{"formula": "thermal ALD of Ir on Ir(111) using Ir(Me-amd)(CO)2 and NH3", "case": "doses: 10 Pa for 2 s then 100 Pa for 10 s, with 5 s purges, Me-amd: N,N'-dimethylacetamidinate", "xc": "a mean-field microkinetic model on optB88-vdW//rev-vdW-DF2 (worse than guessing on published processes)", "remark": "this model missed its lab check; the model has no sink for the precursor's carbon, so any that stays limits growth; no growth of Ir, with solid C favoured; that may be false, as this functional puts deposition too far uphill; not yet steady", "net GPC (Ir, 100 °C) [atoms/nm²]": 0.053}